{"formula": "Pt6Ni2Al", "sg": "C2/m, monoclinic", "xc": "N12", "remark": "doubtful: it includes the strain energy of another functional's geometry", "formation enthalpy [eV per atom]": -0.34}
{"formula": "Sc4SiPS2", "sg": "I-4m2, tetragonal", "xc": "GGA-PBEsol", "formation enthalpy [eV per atom]": -1.62}
{"formula": "ScHfCu", "sg": "P4/nmm, tetragonal", "xc": "PET-MAD-S 1.6 (machine-learned potential)", "formation enthalpy [eV per atom]": -0.16}
{"formula": "Zr6IrCu5", "sg": "Cmmm, orthorhombic", "xc": "r2SCAN+SOC", "remark": "doubtful: it includes the strain energy of another functional's geometry", "formation enthalpy [eV per atom]": -0.28}
{"formula": "TiHfTaSe6", "sg": "Cm, monoclinic", "xc": "r2SCAN+D3(BJ)", "formation enthalpy [eV per atom]": -1.24}
{"formula": "Ga3SiCP3", "sg": "Pm, monoclinic", "xc": "RPA@r2SCAN", "formation enthalpy [eV per atom]": -0.22}
{"formula": "Cs2TlVSe4", "sg": "I-42m, tetragonal", "xc": "DFT-LDA", "remark": "doubtful: it includes the strain energy of another functional's geometry", "formation enthalpy [eV per atom]": -0.84}
{"formula": "Co5Ni4CuAg2", "sg": "Cm, monoclinic", "xc": "BEEF-vdW", "remark": "doubtful: it includes the strain energy of another functional's geometry", "formation enthalpy [eV per atom]": 0.24}